Calculated properties

SnS2 (I41/amd), Ru substituting for Sn, 1 in 8 / PET-OMat-S+D3(BJ) (machine-learned potential) / substitutional energy 0.78 eV
Sn2Sr3O7 (Cmcm), Ag(Sr) (8-fold site), site fraction 1/6 / hybrid DFT (HSE06) (remark: doubtful: it includes the strain energy of another functional's geometry) / substitutional energy 7.39 eV
Ruddlesden-Popper ZrBa2O4, H(O) (next to 2 Zr), site fraction 1/20 / DFT (r2SCAN) / substitutional energy 5.99 eV
ordered PbS0.75Se0.125Te0.125 (P2/m), Sn(Pb) (site 3 of 4), site fraction 1/16 / N12 (remark: doubtful: it includes the strain energy of another functional's geometry) / substitutional energy 0.19 eV
PdTa (P4/nmm), Pb(Pd), site fraction 1/16 / DFT-PBEsol / substitutional energy 2.23 eV
ordered Cd0.25Hg0.5Zn0.25S (R3m), Al(Zn), site fraction 1/4 / DFT-PBEsol / substitutional energy -0.06 eV
Al6PtSr (P4/mmm), Ag(Pt), site fraction 1/4 / DFT (r2SCAN) / substitutional energy 2.85 eV
Ge4SSe3 (P21), Cl substituting for S, 1 in 4 / DFT (LDA) (remark: doubtful: it includes the strain energy of another functional's geometry) / substitutional energy 0.04 eV
Zn4Hg2S3Se3 (P3m1), Cd(Hg) (site 2 of 2), site fraction 1/8 / r2SCAN+D3(BJ) / substitutional energy -1.14 eV
WTaS2Se2 (P3m1), In(W), site fraction 1/4 / vdW-DF-cx (remark: doubtful: it includes the strain energy of another functional's geometry) / substitutional energy 3.91 eV
stannite HgCu2GeS4 (I-42m), Bi(Cu), site fraction 1/8 / DFT (r2SCAN) (remark: doubtful) / substitutional energy 3.25 eV
Mg2Ag2In (P4/mbm), Ga substituting for In, 1 in 6 / PET-OMAD-S (machine-learned potential) / substitutional energy 0.28 eV
HfSiO4 (I4_1/amd), Sn(Hf), site fraction 1/6 / PET-OMat-S (machine-learned potential) / substitutional energy 6.81 eV
FeScGe (I4/mmm), Si(Ge), site fraction 1/10 / SevenNet-0 (machine-learned potential) (remark: doubtful: it relaxed to a cell whose proportions differ from the given one's by over 8%) / substitutional energy -0.04 eV
RhNbZr2 (P4/mmm), Ir(Rh), site fraction 1/8 / r2SCAN+rVV10 / substitutional energy -0.22 eV
ordered In0.5Ga0.5As0.875Sb0.125 (Pm), Pb(In) (site 4 of 4), site fraction 1/8 / DFT (LDA) (remark: doubtful: it includes the strain energy of another functional's geometry) / substitutional energy 1.08 eV
Rh4Ge3Si (Pm), As substituting for Ge (site 3 of 3), 1 in 12 / MACE-MPA-0 (machine-learned potential) / substitutional energy 0.23 eV
Si8CGe7 (Pmm2), Sb(Si) (site 4 of 6), site fraction 1/16 / DFT (r2SCAN) / substitutional energy 0.91 eV
ordered Sn0.75Ge0.25S0.25Se1.75 (Cm), Te(Se) (site 6 of 7), site fraction 1/21 / rVV10 / substitutional energy 0.47 eV
kaliochalcite (KH3Cu2S2O10), Au(Cu), site fraction 1/4 / PET-OMat-S (machine-learned potential) / substitutional energy 1.71 eV
Ni3Pd3GeSi5 (P4mm), Fe(Ni) (site 2 of 3), site fraction 1/12 / PET-OMat-S (machine-learned potential) / substitutional energy 0.11 eV
NiIrSe4 (C2/m), Cl(Se) (next to 2 Ir and 1 Ni), site fraction 1/24 / rVV10 / substitutional energy -0.56 eV
PdFe2Zr5 (I4/mcm), Mo(Fe), site fraction 1/8 / AM05 (remark: doubtful: it includes the strain energy of another functional's geometry) / substitutional energy 1.03 eV
zinc-blende InAs (F-43m), Ti substituting for In, 1 in 16 / r2SCAN+D3(BJ) (remark: doubtful: the run may have ended in a false, metastable or unconverged electronic or spin state) / substitutional energy 0.29 eV